According to TASK, interstitial H near the interface of SiO2 on Si0.5Ge0.5(001) strained to Si (on the a-SiO2 side, 5.4 Å from interface 1, bonds: 1 O at charge +1, 1 Si at charge -1) (remark: one site in one model; its depth differs with its charge; the same calculation in HSE06 missed its lab check) has a +1/-1 trap level above the Si0.5Ge0.5 valence band edge of 0.04 eV.